When SrCo3Ir4O12 [Im-3] is calculated with PBE+U, the net spin moment is 0.26 Bohr magnetons per atom.